Simulation summary

Formula & Symmetry & Theory & Formation energy [eV per atom] \\
\hline
lithium cobalt oxide Li$_{7}$Co$_{3}$O$_{10}$ & P$\bar{1}$ & r²SCAN+U & -1.64 \\
thallium bismuth telluride TlBiTe$_{2}$ & R$\bar{3}$m & HSEsol & -0.32 \\
double perovskite Sr$_{2}$AlSbO$_{6}$ & - & DFT (r2SCAN) & -2.79 \\
bismuth titanium oxide Bi$_{2}$TiO$_{5}$ & I4mm & rev-vdW-DF2 & -1.91 \\